Simulation summary

We ran DFT (PBE) on the (010) AgMo4 surface (Fmmm) (slab thickness = 4.4 Å) and found that its specific surface energy is 1.98 J m-2. We ran DFT (PBE) on the (11-20) WTiC surface (P3m1) (slab thickness = 7.5 Å) and found that its DOS near E_F (about ±0.2 eV) is 0.782 states/eV per atom. We ran hybrid DFT (HSE06) on ScAgS2 (R3m) and found that its calculated direct gap E_g,dir is 3.063 eV. We ran DFT (PBEsol) on W substituting for Ta (3-fold site) in Ta2NbN3 (P-6) (1 in 12) and found that its DOS near E_F (about ±0.4 eV) is 0.159 states/eV per atom. We ran PET-OMat-S (machine-learned potential) on Al4CuRu (R-3m) and found that its V/N is 16.6 Å³ per atom. When neutral H at an interstitial site in AlScO3 (R3c) (relative to the pure elements, supercell of 70 atoms) is calculated with MACE-MPA-0 (machine-learned potential), the defect formation enthalpy ΔH_f is 0.35 eV. When a neutral Li vacancy (site 1 of 2) in hexagonal LiO (P63/mmc) (32-atom cell) is calculated with DFT (PBEsol) (remark: doubtful: the moment doesn't fit the electron count, so bands are partly filled on this k-mesh), the cell spin magnetic moment is 0.515 Bohr magnetons and the largest local magnetic moment (spin contribution) is 0.027 Bohr magnetons. When a neutral C-on-Si antisite defect in Si4Ge3C (P-43m) (relative to the pure elements, supercell of 32 atoms) is calculated with DFT (PBE), the defect formation enthalpy ΔH_f is 2.43 eV. We ran DFT (PBEsol) on As substituting for Ge in GeSi7 (R3m) (under +1% of biaxial strain in the (0001) plane ({111} on the underlying cubic axes), 1 in 4) (remark: doubtful: it includes the strain energy of another functional's geometry) and found that its substitution energy E_sub is 0.35 eV. When SnTiGe4O12 (C2) is calculated with vdW-DF-C09, the electron band mass is 0.45 m_0. As measured, ZrO2 (tetragonal, P42/nmc) has a mean surface energy of 0.9 J/m² (powder, nanostructure, surface enthalpy, nanocrystalline, area from XRD crystallite size, oxide melt solution calorimetry). When the (100) ZrO2 surface (P42/nmc) (slab thickness = 5.4 Å) is calculated with DFT (PBEsol), the specific surface energy is 1.76 J m-2. We ran DFT (PBE) on the (11-20) Si3Ge2Sn surface (P3m1) (8.1 Å thick hydrogen-passivated film) and found that its electron affinity is 3.38 eV.